| Formula | Case | Functional | Nearest-neighbour distance dNN of Zn (neighbour: O), charge 0 [Å] | Distance of the Zn atom from the lattice site, charge 0 [Å] |
|---|---|---|---|---|
| magnesium aluminium oxide spinel | Zn at the Al position (ZnAl) | r²SCAN | 1.96 | 0.00 |